Computed values

According to ωB97M-V/SMD//B3LYP-D4 with no outer waters, [SiF₄(OH)₂]2- in aqueous media (octahedral, S = 0) has an IAO charge on Si of 1.94 e, an average intrinsic atomic orbital (IAO) charge per F ligand of -0.68 e, an average OH ligand charge (IAO) of -0.62 e and an IAO partial charge of the most positively charged hydrogen atom of 0.375 e.
At the r2SCAN+rVV10 level, SiH₃(NiPr₂) adsorbed on θ-TaN(0001) terminated by a complete layer of NH at the sites of the next N (molecular adsorption, coverage 1.12 nm⁻²) (remark: an idealized termination) shows a Bader charge on the adsorbate (net, positive for electron loss) of -0.01 e and a change in work function on adsorption (ΔΦ) of 0.48 eV.
According to PBE0-D3(BJ)//ωB97X-D3(BJ), gaseous Co(acac)2⁻ (triplet, anion of: bis(acetylacetonato)cobalt) (remark: a ground state's spin is unsure) has an electronic energy of the quintet relative to the triplet of 0.08 eV.
According to DFT-PBEsol, a single Rh adatom on a (1×1) Cu bilayer on Rh(111) (remark: the added element's arrangement is assumed) has a shortest distance to an Cu atom at the most stable adsorption site of 2.31 Å, an adatom z coordinate at its ground-state site, with the clean surface's topmost atom at z = 0 of 1.04 Å, a Bader charge at the most stable site of -0.26 e and an absolute Hirshfeld spin moment of the adatom at its most stable site of 0.00 μB.
At the ωB97M-V//ωB97X-D3(BJ) level, I loss from GaHI₂⁺ to give GaHI⁺ in the gas phase (remark: not checked against measurements) shows an energy of dissociation at 0 K of 0.85 eV.
At the harmonic transition-state theory on r2SCAN+rVV10//rev-vdW-DF2 level, Al(N(CH₃)₂)Cl₂(ad) dissociation to AlCl₂(ad) + N(CH₃)₂(ad) over Al₃Ta(110) (Al termination) (remark: the same calculation in rev-vdW-DF2 missed its lab check on barriers) shows a log10 k_fwd (s⁻¹) at 200 °C of 0.5, a log10 k_fwd (s⁻¹) at 300 °C of 2.8, a log10 k_fwd (s⁻¹) at 400 °C of 4.4, a log10 of the reverse rate coefficient in s⁻¹ per surface site at 300 °C, for unit coverages of the reacting species of 8.5 and a log10 of the reactive sticking probability at 300 °C of 0.0.
According to optB88-vdW//rev-vdW-DF2, the dissociation of CH₂NH₂* into CHNH₂* and H* on the Si-terminated HfSi(210) surface (lattice parameters b < c < a) (remark: not checked against measurements) has a reaction energy with each species adsorbed separately of -0.17 eV.
According to LAK on r2SCAN geometries, Zr-doped SnO₂ (P42/mnm, 4.17% of Sn sites substituted, 1.1×10²¹ cm⁻³) (periodic charge-neutral doping, pristine r2SCAN lattice constants, SOC not included) (remark: not checked against measurements) has a number of delocalized host-band carriers per dopant atom of 0.00.
At the LAK on r2SCAN geometries level, an In atom (bonded to 6 O; 2.83 Å from the defect) at interstitial H (charge -1; as a hydroxyl; nearest metals In at 2.6 Å, In at 2.7 Å, In at 2.7 Å, In at 2.8 Å and In at 2.9 Å) in amorphous In-Ga-Zn oxide (In:Ga:Zn = 10:1:1) (remark: such values missed their lab check, which had only other elements; a learned potential made the glass; it may ionize in a larger cell; metals trap two of the electrons, and in HSE06 such forms are almost never as stable as charge +1) shows a ¹¹⁵In quadrupolar coupling constant C_Q of -190 MHz.
According to HSE06 on r2SCAN geometries, an O atom (bonded to 3 Ga and 1 Zn; 3.26 Å from the defect) at interstitial H (charge -1; as H on metal; nearest metals Ga at 1.6 Å, Ga at 2.4 Å, Ga at 2.9 Å, Ga at 3.0 Å and Zn at 3.1 Å) in amorphous Ga-Zn oxide (Ga:Zn = 5:1) (remark: such values missed their lab check; a learned potential made the glass; usually not the lowest form at this charge; the sign means little, as η is near 1) has a C_Q(¹⁷O) of 1.30 MHz.
At the HSE06 on r2SCAN geometries level, an In atom (bonded to 5 O; to 6 O without the defect; 2.67 Å from the defect) at an O vacancy (charge +2; the missing O was bonded to 2 In and 2 Zn; nearest metals In at 2.5 Å, Zn at 2.6 Å, Zn at 2.6 Å, Zn at 2.6 Å and In at 2.7 Å) in amorphous 5:1:6 indium-gallium-zinc oxide (remark: such values missed their lab check, which had only other elements; a learned potential made the glass) shows a ¹¹⁵In quadrupolar coupling constant C_Q of 303 MHz.
According to r2SCAN-D4//ωB97X-D3(BJ), the gas-phase ion-pair formation e⁻ + WO2(NMe2) → WO2⁻ + NMe2⁺ + e⁻ (remark: not checked against measurements; a ground state's spin is unsure; the ion is taken intact, though it has a lower isomer) has a thermochemical threshold Eth(0 K) of 10.77 eV.
According to ωB97M-V with measured sublimation enthalpies and rev-vdW-DF2's formation energy of the solid, the reaction 2 CoH(PF3)4(g) + 9 Al(N(CH3)2)3(g) → Co2Al9(s) + 8 PF3(g) + 27 CH3NCH2(g) + 29/2 H2(g) (remark: this method missed its lab check) has a reaction enthalpy at 298 K of 36.30 eV.
According to DFT (r2SCAN), a vacancy of As in zinc-blende GaAs in F-43m (net spin 1 μB at charge 0 and 0 μB at charge -1) (remark: one charge is never the lowest (negative U); this method missed its lab check) has an acceptor level (0/1−) above Ev of 0.48 eV and an acceptor level (0/1−) below Ec of 0.48 eV.
According to ωB97M-V//ωB97X-D3(BJ), gaseous Fe(CO)3(N2) (name: tricarbonyl(dinitrogen)iron) has a Fe 3d character of the added electron's orbital in the geometry-optimised anion of 51 %, a N 2p character of the added electron's orbital in the geometry-optimised anion of 17 %, a C 2p character of the added electron's orbital in the geometry-optimised anion of 16 %, an O 2p character of the added electron's orbital in the geometry-optimised anion of 8 %, a portion of the geometry-optimised anion's extra-electron orbital falling outside the shells occupied in the free atoms of 5 % and a root-mean-square (RMS) radius of the orbital occupied by the extra electron in the geometry-optimized anion of 1.8 Å.
According to PBE0-D3(BJ)//ωB97X-D3(BJ), gaseous NHCl2 (name: dichloroamine) has a vertical IP of 10.19 eV.
At the hybrid DFT (HSE06) level, a P atom occupying a N lattice site in wurtzite GaN in P6₃mc (charge +1, spin 1/2, about C1 symmetry, nucleus: Ga with 3 N at 1.93 Å and 1 P at 2.23 Å, 2.23 Å from the atom with the most spin) (remark: the isotropic part lacks core polarization) shows a gallium-69 hyperfine parameter along the principal axis of weakest coupling of -44.9 MHz, an intermediate-magnitude principal value of the ⁶⁹Ga hyperfine tensor of -46.7 MHz and a principal value of A(⁶⁹Ga) with the greatest magnitude of -50.6 MHz.
At the r2SCAN+rVV10 level, the reaction La-O + HF → La-F + H-O of one molecule with one La-O bond in La₂O₃ in the amorphous state (single representative site, r(La–O) = 2.39 Å, 6 O on the attacked La, 4 La on the leaving O, angles to the bond 91°/99°/159°) (remark: a learned potential made the glass; the molecule falls apart with no barrier; the attacked bond doesn't fully break) shows a theoretical Eg (supercell, Γ, product state) of 3.77 eV.
At the HSE06-D3(BJ)//r2SCAN+rVV10 with a CCSD(T) cluster correction level, the etch step (*O)3SiF + ClF3(g) → (*O)2SiF2 + *OClF2 (ClF3 breaking the Si-O back bond) on α-cristobalite SiO₂(101) slab terminated with F at an areal density of 4.9 nm⁻² (simulation cell of 1.63 nm²) (remark: r2SCAN+rVV10 missed its lab check on barriers; a lower path may exist) shows an E_act (adsorbed reactants → TS) of 1.04 eV, a barrier height relative to the separated reactants of 0.82 eV and an overall activation barrier ΔE‡ (largest uphill difference between any state and a subsequent one) of 1.04 eV.
At the r2SCAN-D4/SMD//B3LYP-D4 with 12 explicit outer waters level, [TiF₂(H₂O)₄]⁺ + F⁻ ⇌ [TiF₃(H₂O)₃] + H₂O in water (remark: the same calculation in ωB97M-V/SMD missed its lab check; the method's mean absolute error on like measurements is 1.9 log units) shows a log₁₀ K_bind (25 °C) of 0.9.
At the r2SCAN on r2SCAN+rVV10 geometries level, an O atom (bonded to H and C; donating an H bond to O) of gaseous acetylacetone (enol) (Hacac) (free gas-phase molecule) shows an initial-state Bader charge of O (no core hole) of -1.23 e and a final-state partial charge on O from Bader analysis, including the charge of the core hole of -0.72 e.
According to hybrid DFT (HSE06), wurtzite AlN with Ga on 83.3% of the cation sites (stress-free, one quasi-random Ga40Al8N48 cell) has a √(C33^D/ρ) of 8.51 km s⁻¹.
At the ωB97M(2)//PBE0-D3(BJ) level, the gas-phase reaction Hf(CH2tBu)(NMe2)3 → Hf(NMe2)3 + CH2tBu (remark: not checked against measurements) shows a bond dissociation enthalpy, ΔH_298 of 327.0 kJ mol⁻¹.
According to rev-vdW-DF2, a 5-atom iridium cluster supported on hydroxylated α-Al₂O₃(0001) bearing 15.3 bridging OH per square nanometre (before reaction with the surface) (remark: the same calculation in r2SCAN+rVV10 missed its lab check; the flat form isn't level) has an energy of the heaped or upright form less the flat-lying form of -1.21 eV.